Computed values

Al5GaSe6, sheet / PET-MAD-S 1.6 (machine-learned potential) (remark: doubtful: the cell and its end members may not have kept one structure) / alloy formation energy referenced to the corresponding GaSe and AlSe sheets -3.900 meV/atom